Simulation summary

1. cubic Y2O3, (Al_Y + V_O) complex, charge 0, C1 symmetry, local vibrational mode: the only one found about its light atoms, mostly of atoms other than the defect's Al: RPBE at r²SCAN's lattice (remark: its lab check passed, but had no case like this; may lie within the host's longitudinal optical band) wave number within the harmonic approximation 609 cm-1
2. unfunctionalized (10-10) face of ZnO in the wurtzite structure, C atom (in C6H14N; bonded to H, N and 2 C; one of 2 alike) of the adsorbed product of the step SiH3* → SiH2* + H* (earlier: SiH3(NiPr2) dissociates at its bond to NiPr2), at a coverage of 0.75/nm²: r²SCAN+rVV10 (remark: the product may have lower forms) C-H bond distance 1.09 Å, C-N bond distance 1.49 Å, C–C bond length 1.53 Å, vertical offset Δz from the highest non-H atom of the pre-adsorption surface 2.2 Å
3. a-InGaZnO (In:Ga:Zn = 3:1:1), In atom (bonded to 5 O; 3.66 Å from the defect) at an O vacancy with one H 3.4 Å away (charge -1; as H on metal; the missing O was bonded to 2 In, 1 Ga and 1 Zn; the metals nearest to the vacant site are In at 1.9 Å, In at 1.9 Å, In at 2.5 Å, Zn at 2.5 Å and Ga at 3.3 Å): LAK on r²SCAN geometries (remark: such values missed their lab check, which had only other elements; a learned potential made the glass; metals trap two of the electrons, and in HSE06 such forms are almost never as stable as charge +1) ¹¹⁵In nuclear quadrupole coupling constant (C_Q) 312 MHz
4. a-Zn2SiO4, reaction Si-O + H2 → Si-H + H-O of one molecule with one Si-O bond, one representative bond, r = 1.68 Å, attacked atom Si (neighbors O ×4), leaving atom O (neighbors Si ×1, Zn ×3, angles to the bond 87°/108°/108°): rev-vdW-DF2 on r²SCAN+rVV10 geometries (remark: barely checked against measurements; a learned potential made the glass; other bonds change too; probably about 0.2 eV too low, to judge by coupled cluster on molecules; the search is unsure in glasses with a metal; reducing the cations instead may be far more favourable; the highest of 2 saddles) E(TS) − E(free molecule) − E(empty glass) 2.32 eV, activation energy relative to the molecule's lowest-energy state next to the bond 2.15 eV
5. Al3Sc [Pm-3m], Br migration by the interstitial mechanism, at rest Br takes a site of Al and pushes that atom out, under 1 bar of Br2, as if the solution stayed dilute and no compound formed: PBEsol + harmonic transition-state theory on rescaled r²SCAN geometries and vibrations (remark: not checked against measurements; the small cell strains the saddle, raising its energy) log₁₀ of the permeability Φ (atoms m⁻¹ s⁻¹) at 100 °C -53.4, log₁₀ of the permeability Φ (atoms m⁻¹ s⁻¹) at 400 °C -21.8, log₁₀ of the permeability Φ (atoms m⁻¹ s⁻¹) at 800 °C -7.1
6. trigonal Ni2Al3 [No. 164], (11-20) surface plane, D513 structure, 16.0 Å slab, relaxed in the 1×1 cell, cut between atomic planes 2.00 Å apart, with Ni and Al outermost on both sides, for the outermost Al atom: r²SCAN out-of-plane displacement Δz from the bulk site (positive outward) 0.04 Å, magnitude of the lateral shift from the unrelaxed bulk position 0.00 Å, QTAIM atomic charge 1.28 e, d_min(Al-Ni) 2.424 Å
7. gaseous NbCl4(OtBu)⁺, doublet, cation of: (tert-butoxo)tetrachloroniobium: ωB97X-D3(BJ) (remark: the ion is at best metastable) highest Hirshfeld atomic spin density on any Cl atom 0.50, tert-butoxo ligand spin population (Hirshfeld analysis) 0.00
8. isolated Au adatom on Cu(100) under 1.5% biaxial compressive strain: RPBE (remark: not checked against measurements) lowest hopping diffusion barrier 0.440 eV, activation energy for adatom exchange with a surface atom 0.931 eV
9. gaseous CoCp(NMe3)⁺, quartet, cation of: (cyclopentadienyl)(trimethylamine)cobalt: r²SCAN-D4//ωB97X-D3(BJ) (remark: the doublet is spin-contaminated, so the true gap may differ much) relative electronic energy of the doublet state (quartet = 0) 0.26 eV
10. a shorted capacitor of polar (Pca21) Hf0.5Zr0.5O2 (001) between Ti-ended TiN(111) electrodes, 8 cation planes thick, ordered alloy, rock-salt TiN strained to fit the film, abrupt single-domain model, polarization counted from cubic fluorite, with 1/2 F added for each outermost cation at its top interface, at the bottom electrode: PBEsol with a finer k-mesh on r²SCAN+rVV10 geometries (remark: the same calculation in r2SCAN+rVV10 missed its lab check; sensitive to spin; includes any change in the interface's bonding) electron barrier change ΔΦn upon polarization switching (away from the electrode minus toward it) 0.43 eV
11. a-InGaZnO (In:Ga:Zn = 10:1:1), O atom (bonded to 2 In and 1 Zn; 3.08 Å from the defect) at an O vacancy holding one H (charge +1; as H on metal; the missing O was bonded to 3 In and 1 Ga; nearest metals Ga at 1.8 Å, In at 2.2 Å, In at 2.5 Å, In at 2.8 Å and In at 3.6 Å): HSE06 on r²SCAN geometries (remark: such values missed their lab check; a learned potential made the glass; the structure isn't a minimum in HSE06) ¹⁷O NMR quadrupolar coupling parameter C_Q 3.76 MHz
12. Mo substituting for Si at the (011) twin boundary in MnP-type NiSi, 1.51 solute atoms per nm²: r²SCAN (remark: the solute's site lies off the boundary plane; the solute changed the boundary's structure) minimum Mo–Ni separation 2.41 Å, minimum Mo–Si separation 2.54 Å, Bader charge on the molybdenum solute 0.69 e, change in grain boundary normal expansion with respect to the clean boundary 0.15 Å
13. 4H-SiC [P63mc], Ti on Si's site next to a vacancy of Si, on the hexagonal site of Si and the quasi-cubic site of Si, net spin 3 μB at charge -1 and 2 μB at charge -2: HSE06 + one-dimensional multiphonon theory (remark: the same atoms are lower as another defect; the spin is unsure; other routes probably dominate; such values missed their lab check badly, and real capture can be far faster) σn (direct multiphonon, 300 K, q = -1) 9e-22 cm², σn (direct multiphonon, 150 K, q = -1) 2e-22 cm², σn (direct multiphonon, 450 K, q = -1) 2.3e-21 cm², electron capture coefficient Cn at 300 K by direct multiphonon capture, initial charge state -1 1.8e-14 cm³/s, thermal activation energy of σn near 300 K, electron capture at q = -1 0.06 eV
14. amorphous gallium zinc oxide with an atomic Ga:Zn ratio of 1:1, O atom (bonded to 2 Ga and 1 Zn; 3.79 Å from the defect) at interstitial H (charge -1; as H on metal; nearest metals Zn at 1.6 Å, Zn at 1.7 Å, Ga at 2.8 Å, Ga at 3.3 Å and Zn at 3.4 Å): r²SCAN (remark: not checked against measurements; a learned potential made the glass; usually not the lowest form at this charge; includes a lasting rearrangement of the glass; without the cell's charged background, about 0.2 eV higher per unit of positive charge; with the core hole its sign may differ) initial-state O 1s binding energy relative to the average for oxygen in the defect-free film 0.29 eV, initial-state contribution to the O 1s binding energy shift, referenced to the same atom with no defect present -0.03 eV
15. reaction Si3H8* → SiH3SiH2SiH2* + H* on Si-terminated tetragonal MoSi2(112) precovered with 4.0 N(CH3)2 per nm², in-plane cell area 1.24 nm²: RPBE//rev-vdW-DF2 activation barrier for the back reaction starting from separately adsorbed products 1.39 eV, apparent activation barrier, referenced to the gas-phase reactant 1.82 eV
16. TaF5 adsorbed on H-precovered (13.8 nm⁻²) Si-terminated TaSi2(10-12), in-plane cell area 1.53 nm²: optB88-vdW//rev-vdW-DF2 (remark: the same calculation in rev-vdW-DF2 missed its lab check on clean surfaces; it binds differently on the clean surface) change in adsorption energy relative to the clean surface (positive = weaker binding) 0.13 eV